First-principles data

## R-3 CaPtF6(01-12) on P-4m2 InGaSb2(100) [zincblende (110)]
r²SCAN+rVV10 with HSE06 band edges results
band offset VBM(film) − VBM(substrate): -4.27 eV
band offset CBM(film) − CBM(substrate): 0.26 eV

## tetragonal SnO2(100)/tetragonal K2PtCl4(111) heterostructure
r²SCAN+rVV10 with HSE06 band edges results
band offset VBM(film) − VBM(substrate): -2.14 eV
band offset CBM(film) − CBM(substrate): -2.35 eV

## I4/mmm SrO2(001) on P4/nmm NdSF(001)
r²SCAN+rVV10 with HSE06 band edges results
remark: 4f levels left out
band offset VBM(film) − VBM(substrate): 0.72 eV
band offset CBM(film) − CBM(substrate): 3.37 eV

## cubic SrZrO3(110)/SiO2(100) [P4_12_12] heterostructure
r²SCAN+rVV10 with HSE06 band edges results
band offset VBM(film) − VBM(substrate): 1.15 eV
band offset CBM(film) − CBM(substrate): -1.55 eV

## orthorhombic YF3(010)/cubic SnF3(110) heterostructure
r²SCAN+rVV10 with HSE06 band edges results
band offset VBM(film) − VBM(substrate): -2.58 eV
band offset CBM(film) − CBM(substrate): 3.76 eV

## P-4m2 CdZnTe2(100) [zincblende (110)] on Cc Cu2GeSe3(010)
r²SCAN+rVV10 with HSE06 band edges results
band offset VBM(film) − VBM(substrate): -0.60 eV
band offset CBM(film) − CBM(substrate): 0.45 eV

## orthorhombic GeAsSe(001)/cubic CsF(110) heterostructure
r²SCAN+rVV10 with HSE06 band edges results
band offset VBM(film) − VBM(substrate): 1.06 eV
band offset CBM(film) − CBM(substrate): -4.01 eV

## tetragonal ThOTe(001)/tetragonal Ag2BaGeS4(001) heterostructure
r²SCAN+rVV10 with HSE06 band edges results
band offset VBM(film) − VBM(substrate): -0.20 eV
band offset CBM(film) − CBM(substrate): -1.28 eV